First-principles data

AlEt3 adsorbed on bare cubic TaN(100), distorted, associative (non-dissociative) adsorption at 0.65 nm⁻² | rev-vdW-DF2 (remark: the thin slab distorts; the surface is metastable, as it has a lower form) | shortest bond from adsorbate Al to surface N: 1.90 Å